DFT results

Q: What does HSE06 give for As on O's site in α-Ga2O3 (R-3c) (charge -1)?
A: The arsenic–gallium distance for the 2 closest gallium neighbors is 2.20 Å, the As–Ga stretching force constant for the 2 nearest Ga neighbors is 17.0 eV/Å², the interatomic distance r(As–Ga) to the 3rd through 4th closest Ga atoms is 2.26 Å and the spring constant for stretching between arsenic and the 3rd to 4th closest gallium atoms is 13.4 eV/Å².